orthorhombic Pb2TiO6 (Pca2_1), no spin by r2SCAN+rVV10 → density 8.46 g/cm³, cohesive energy 4.93 eV/atom
orthorhombic LuSc2Co4Pd2In3 (Immm) by r²SCAN → density 8.86 g/cm³, cohesive energy 4.33 eV/atom, states at Fermi level 0.323 per eV per atom
rhombohedral Sr2RuIO6 (R-3) by r2SCAN+rVV10 → density 5.42 g/cm³, energy above competing phases 51 meV/atom, cohesive energy 4.80 eV/atom
GeSb4S4 (P-3m1) by r2SCAN+rVV10 → density 4.97 g/cm³, energy above competing phases 100 meV/atom, cohesive energy 3.21 eV/atom, states at Fermi level 0.05 per eV per atom
hexagonal Mn2Te2Se (P6_3/mmc) by HSE06+D3 → density 6.56 g/cm³
triclinic CrRuSbO7 (P1) by r2SCAN+U+rVV10 → density 5.82 g/cm³, energy above competing phases 45 meV/atom
orthorhombic LiV4OF15 (Amm2) by r2SCAN+U+rVV10 → density 3.62 g/cm³, energy above competing phases 70 meV/atom
orthorhombic ZrRuP2 (Pmn2_1) by r2SCAN+rVV10 → density 6.54 g/cm³, energy above competing phases 192 meV/atom, cohesive energy 5.87 eV/atom, states at Fermi level 0.18 per eV per atom
α-bismuth tetratitanate by r2SCAN+U+rVV10 → density 6.29 g/cm³ [experiment: density = 6.1 g/cm³ (single crystal, pycnometric)]
orthorhombic Ti2Pt3Ag (Pbcm) by r²SCAN → density 13.82 g/cm³, energy above competing phases 52 meV/atom, cohesive energy 5.68 eV/atom, states at Fermi level 0.49 per eV per atom
Te2S3 (Cm) by r2SCAN+rVV10 → density 4.46 g/cm³, energy above competing phases 76 meV/atom, cohesive energy 2.77 eV/atom
monoclinic BaLa3O3 (C2) by r²SCAN → density 5.66 g/cm³, energy above competing phases 56 meV/atom, cohesive energy 5.77 eV/atom, states at Fermi level 0.24 per eV per atom
monoclinic CsSrFe3O6 (P2_1) by r2SCAN+U → density 3.99 g/cm³, energy above competing phases 36 meV/atom
orthorhombic CaPtGa2O5 (Pmmm) by r²SCAN → density 6.44 g/cm³, energy above competing phases 292 meV/atom, cohesive energy 4.82 eV/atom, states at Fermi level 0.25 per eV per atom
Cr3VS8 (P63/mmc) by r²SCAN → density 3.55 g/cm³, energy above competing phases 148 meV/atom, cohesive energy 4.01 eV/atom
triclinic NiCu2GeP4 (P1) by r2SCAN+rVV10 → density 5.08 g/cm³, energy above competing phases 55 meV/atom, states at Fermi level 0.20 per eV per atom
monoclinic Ag2NbSbO6 (C2/m) by r²SCAN → density 6.16 g/cm³, cohesive energy 4.78 eV/atom
triclinic ZrVSbO7 (P-1) by r2SCAN+rVV10 → density 5.81 g/cm³, energy above competing phases -51 meV/atom, cohesive energy 5.97 eV/atom
monoclinic InV3O8 (C2/c) by r2SCAN+U → density 4.30 g/cm³, energy above competing phases 17 meV/atom
NiAlO2 (C222) by r2SCAN+U → density 4.01 g/cm³, energy above competing phases 411 meV/atom
monoclinic Bi3InSe6 (P2_1/m) by r2SCAN+rVV10 → density 6.91 g/cm³, cohesive energy 3.12 eV/atom
rhombohedral AuGeAs (R3m), no spin by r2SCAN+rVV10 → density 8.03 g/cm³, cohesive energy 3.64 eV/atom
orthorhombic vanadium(III) oxyfluoride (VOF) (P2_12_12_1) by r2SCAN+U → density 4.74 g/cm³, energy above competing phases 115 meV/atom [experiment: VOF (rutile, P42/mnm): density = 4.46 g/cm³ (directly observed density)]
tetragonal Mn2Co4RhGa8 (P4/mmm) by r²SCAN → density 8.26 g/cm³, cohesive energy 3.79 eV/atom, states at Fermi level 0.341 per eV per atom